According to r2SCAN, Sn_Pt^× (next to 3 Lu and 6 Sn) in LuPtSn (space group P31m) (27-atom supercell) has an average outward displacement of the defect's nearest neighbors of 0.113 Å and a maximum host-atom displacement Δr_max of 0.168 Å.

At the r2SCAN level, V_Ti^× in BaTi2Nb2O6 (space group P4/mmm) (33-atom supercell) shows an average outward displacement of the defect's nearest neighbors of 0.188 Å and a maximum host-atom displacement Δr_max of 0.234 Å.

At the PBEsol level, V_Ni^× in ScPd2Ni (space group P4/mmm) (32-atom supercell) shows an average outward displacement of the defect's nearest neighbors of -0.005 Å and a maximum host-atom displacement Δr_max of 0.041 Å.

At the PBEsol level, a neutral Mn-on-Pt antisite (site 1 of 4) in La2MnPt9 (space group P4/mmm) (24-atom cell) shows an average outward displacement of the defect's nearest neighbors of -0.031 Å and a maximum host-atom displacement Δr_max of 0.050 Å.

At the PBEsol level, a neutral O vacancy (2-fold site) in K2UO4 (space group I4/mmm) (35-atom cell) shows an average outward displacement of the defect's nearest neighbors of 0.064 Å and a maximum host-atom displacement Δr_max of 0.176 Å.

At the r2SCAN level, V_Sc^× in ScMnGe (space group P31m) (27-atom supercell) shows an average outward displacement of the defect's nearest neighbors of -0.009 Å and a maximum host-atom displacement Δr_max of 0.104 Å.

According to PBEsol, V_Ge^× (next to 6 Co and 3 Mn) in MnCoGe (space group P31m) (27-atom supercell) has an average outward displacement of the defect's nearest neighbors of -0.231 Å and a maximum host-atom displacement Δr_max of 0.369 Å.

At the PBEsol level, V_Ca^× (13-fold site) in Ca2Pb (space group Pnma) (24-atom supercell) shows an average outward displacement of the defect's nearest neighbors of -0.097 Å and a maximum host-atom displacement Δr_max of 0.632 Å.

At the r2SCAN level, a neutral Ge-on-N antisite (site 2 of 2) in Zr8Ge2C3N3 (space group P-3m1) (48-atom cell) shows an average outward displacement of the defect's nearest neighbors of 0.217 Å and a maximum host-atom displacement Δr_max of 0.269 Å.

At the r2SCAN level, V_Cu^× (site 2 of 2) in PtCuAl (space group P-3m1) (36-atom supercell) shows an average outward displacement of the defect's nearest neighbors of -0.037 Å and a maximum host-atom displacement Δr_max of 0.163 Å.

According to r2SCAN, Ta_Mo^× (site 3 of 3) in TaWMo6 (space group P4/mmm) (32-atom supercell) has an average outward displacement of the defect's nearest neighbors of 0.024 Å and a maximum host-atom displacement Δr_max of 0.032 Å.

At the r2SCAN level, Pd_Ni^× in PdNiGe (space group P4/nmm) (24-atom supercell) shows an average outward displacement of the defect's nearest neighbors of 0.046 Å and a maximum host-atom displacement Δr_max of 0.078 Å.

According to r2SCAN, a neutral C vacancy (site 1 of 2) in HfTi7C2N2 (space group Pmm2) (36-atom cell) has an average outward displacement of the defect's nearest neighbors of 0.015 Å and a maximum host-atom displacement Δr_max of 0.028 Å.

At the r2SCAN level, V_Ag^× in Mg2LaAg (space group F-43m) (64-atom supercell) shows an average outward displacement of the defect's nearest neighbors of -0.027 Å and a maximum host-atom displacement Δr_max of 0.200 Å.

According to r2SCAN, V_Ru^× (next to 7 Al, 6 Ru and 1 Ta) in TaRu6Al5 (space group Cmmm) (36-atom supercell) has an average outward displacement of the defect's nearest neighbors of -0.006 Å and a maximum host-atom displacement Δr_max of 0.036 Å.

According to r2SCAN, Al_Sb^× (next to 4 Ga) in Ga3AlAs2Sb2 (space group Pm) (32-atom supercell) has an average outward displacement of the defect's nearest neighbors of -0.121 Å and a maximum host-atom displacement Δr_max of 0.169 Å.

According to r2SCAN, Ge_Rh^× in Y3RhGe3 (space group P-1) (28-atom supercell) has an average outward displacement of the defect's nearest neighbors of 0.015 Å and a maximum host-atom displacement Δr_max of 0.352 Å.

According to r2SCAN, Sn_Ge^× in SnGe4SiN8 (space group F-43m) (28-atom supercell) has an average outward displacement of the defect's nearest neighbors of 0.101 Å and a maximum host-atom displacement Δr_max of 0.121 Å.

At the r2SCAN level, V_Mg^× (8-fold site) in Mg3Pd4Al2 (space group P-3m1) (36-atom supercell) shows an average outward displacement of the defect's nearest neighbors of -0.078 Å and a maximum host-atom displacement Δr_max of 0.132 Å.

According to r2SCAN+D3(BJ), V_In^× in In2Te5 (space group C2/m) (35-atom supercell) has an average outward displacement of the defect's nearest neighbors of -0.062 Å and a maximum host-atom displacement Δr_max of 0.273 Å.

According to r2SCAN, Pd_Ga^× (4-fold site) in BaPtPd2Ga4 (space group R-3m) (32-atom supercell) has an average outward displacement of the defect's nearest neighbors of 0.158 Å and a maximum host-atom displacement Δr_max of 0.224 Å.

According to r2SCAN, Vac_V^× in V2MoCr (space group P4/mmm) (32-atom supercell) has an average outward displacement of the defect's nearest neighbors of -0.025 Å and a maximum host-atom displacement Δr_max of 0.113 Å.

At the r2SCAN+D3(BJ) level, Vac_Pt^× in VPt2S4Te2 (space group P-1) (36-atom supercell) shows an average outward displacement of the defect's nearest neighbors of 0.044 Å and a maximum host-atom displacement Δr_max of 0.322 Å.

According to r2SCAN, Vac_V^× in Hf4VC5 (space group I4/mmm) (50-atom supercell) has an average outward displacement of the defect's nearest neighbors of 0.201 Å and a maximum host-atom displacement Δr_max of 0.277 Å.

At the r2SCAN level, Pt_Ag^× (next to 6 Ag and 6 Pt) in Pt4Ag5 (space group I4/mmm) (27-atom supercell) shows an average outward displacement of the defect's nearest neighbors of -0.011 Å and a maximum host-atom displacement Δr_max of 0.034 Å.

At the r2SCAN level, V_Se^× (site 3 of 3) in TiSnS2Se2 (space group Cm) (36-atom supercell) shows an average outward displacement of the defect's nearest neighbors of 0.356 Å and a maximum host-atom displacement Δr_max of 0.448 Å.

At the r2SCAN level, V_Cs^× (next to 7 Au) in Cs4Au3Ag (space group Pmm2) (32-atom supercell) shows an average outward displacement of the defect's nearest neighbors of 0.128 Å and a maximum host-atom displacement Δr_max of 0.386 Å.

According to r2SCAN, V_Li^× (site 1 of 6) in Li3TaO4 (space group P2/c) (48-atom supercell) has an average outward displacement of the defect's nearest neighbors of 0.092 Å and a maximum host-atom displacement Δr_max of 0.200 Å.

According to r2SCAN+rVV10, a neutral Se vacancy (site 7 of 8) in TiSn2PtSe8 (space group P3m1) (36-atom cell) has an average outward displacement of the defect's nearest neighbors of 0.033 Å and a maximum host-atom displacement Δr_max of 0.595 Å.

According to r2SCAN, V_Ni^× in Co2NiCuAl4 (space group P4/mmm) (32-atom supercell) has an average outward displacement of the defect's nearest neighbors of -0.073 Å and a maximum host-atom displacement Δr_max of 0.077 Å.

At the r2SCAN level, V_La^× in LaTa2Ir2 (space group I4/mmm) (25-atom supercell) shows an average outward displacement of the defect's nearest neighbors of -0.013 Å and a maximum host-atom displacement Δr_max of 0.086 Å.

At the r2SCAN level, a neutral Pd vacancy (5-fold site) in Sr2Pd3AgBi4 (space group P-4m2) (30-atom cell) shows an average outward displacement of the defect's nearest neighbors of -0.144 Å and a maximum host-atom displacement Δr_max of 0.498 Å.